Simulation summary

crystal; space group; system; theory; remark; result
monoclinic Al₃GaC₂O₂; Pm; -; r²SCAN+D3(BJ); doubtful: it includes the strain energy of another functional's geometry; formation energy per atom -1.1 eV/atom
rhombohedral Co₃NiSi₄; R3; neutral Ni vacancy (V_Ni), 32-atom supercell; RPBE; -; density of states N(E) averaged over approximately EF ± 0.4 eV 0.363 states/eV per atom
orthorhombic Co₃Fe₂Ni (110) surface; Pmm2; t_film = 4.0 Å; PET-OMat-S (machine-learned potential); -; surface energy 2.1 J/m^2
trigonal Pt₃SSe₅; P3m1; substitutional Cl on the Se site (Cl_Se) (site 4 of 5), doped with 20% chlorine; GFN1-xTB (tight binding); -; density of states N(E) averaged over approximately EF ± 0.4 eV 0.532 states/eV per atom
Hf2TiVO8; Pm; -; PBEsol; -; highest spin magnetic moment among all atomic sites 0.686 Bohr magnetons
orthorhombic PtNiSi₂ (010) surface; Pmn2₁; t_film = 10.8 Å; PBEsol; -; work function Φ 4.9 eV
tetragonal RuNiAl₂; P4/mmm; -; PET-OMat-S (machine-learned potential); -; atomic volume 13 Å3/atom
tetragonal Nb₂TaCN₂ (110) surface; I4mm; t_film = 4.4 Å; r2SCAN; -; "mean nearest-neighbour (NN) spacing 2.141 Å; height difference between the highest and lowest nuclei in the film 2.681 Å; minimum interatomic distance 2.096 Å"